{"formula": "amorphous SiO2 with an OH coverage of 4.1 nm⁻²", "case": "etch step (*O)3Si(OH) + HCl(g) + H2O(g) → (*O)3SiCl + H2O(g) + H2O(g) (HCl replacing OH, with H2O as the proton's relay), four-coordinate silicon site, initial bond distances to oxygen 1.59, 1.61, 1.64 and 1.65 Å, 1.45 nm² cell", "xc": "ωB97M-V//r²SCAN+rVV10", "remark": "not checked against measurements; one patch of a glass that a learned potential made; one site of one small amorphous model; the surface is metastable, as it has a lower form", "energy change of reaction, separated reactants to products after desorption [eV]": 0.44, "reaction energy from the separated reactants to the separated products, at the best site found [eV]": 0.40, "energy of the adsorbed product state with respect to the separated reactants [eV]": -0.28, "total desorption energy of both gaseous products [eV]": 0.72}
{"formula": "the reaction acac* → CH3C(CH)O* + CH3CO* on Ru(10-15)", "case": "acac: acetylacetonate", "xc": "RPBE//rev-vdW-DF2", "remark": "not checked against measurements", "reaction energy with each species adsorbed separately [eV]": 0.31}
{"formula": "native oxide of tungsten, modeled as amorphous WO3 with 4.1 OH per nm²", "case": "reaction O-H* + Ru(dmbd)(CO)3 → O-Ru(CO)3(dmbd·H)* (Ru(dmbd)(CO)3 = tricarbonyl(2,3-dimethylbutadiene)ruthenium), 1.46 nm² supercell", "xc": "rev-vdW-DF2//r²SCAN+rVV10", "remark": "not checked against measurements; one patch of a glass that a learned potential made", "adsorbed-product state energy with respect to the isolated reactants [eV]": -0.70}
{"formula": "reaction Ir(CH2CHCHCH2)(Cp)* + H* → Ir(CH2CHCHCH2)* + CpH* on Ir(211)", "xc": "RPBE//rev-vdW-DF2", "remark": "this method puts whole depositions too far uphill", "reaction energy with each species adsorbed separately [eV]": -2.01}
{"formula": "bare Mo(110) surface", "case": "reaction MoO2Cl2 → MoO2Cl* + Cl* at a full inhibitor layer of diethyl sulfide (bound by Et2S → C2H5S* + C2H5*; 2.6 per nm²), 1.54 nm² supercell", "xc": "r²SCAN+rVV10", "remark": "not checked against measurements; the inhibitors move aside, over an unknown barrier", "adsorbed-product state energy with respect to the isolated reactants [eV]": -3.49}
{"formula": "reaction Ta(N(CH3)2)3(NH2)* → Ta(N(CH3)2)2(NH2)* + N(CH3)2* on N-terminated ε-TaN(10-11)", "xc": "rev-vdW-DF2", "remark": "this method puts whole depositions too far uphill", "reaction energy with each species adsorbed separately [eV]": -0.50}
{"formula": "CaMgSi2O6 in the amorphous state", "case": "reaction Si-O + H2O → Si-OH + H-O of one molecule with one Si-O bond, one typical bond, r(Si–O) = 1.68 Å, CN(attacked Si) = 4 O, CN(leaving O) = 2 Si + 1 Ca, θ at O = 89°, 124° relative to the bond", "xc": "rev-vdW-DF2 on r²SCAN+rVV10 geometries", "remark": "the same calculation in r2SCAN+rVV10 missed its lab check on reaction energies; a learned potential made the glass; other bonds change too; the search is unsure in glasses with a metal; includes a lasting rearrangement of the glass", "energy change on reaction, starting from the free gas and the gas-free glass (negative when favoured) [eV]": 0.49}
{"formula": "reaction Ni(tmeda)* + O* → Ni(CH3N(CH3)CH2CHN(CH3)CH3)* + OH* on Ni(111)", "case": "tmeda: tetramethylethylenediamine", "xc": "r²SCAN+rVV10//rev-vdW-DF2", "remark": "this method puts whole depositions too far uphill", "reaction energy with each species adsorbed separately [eV]": 0.69}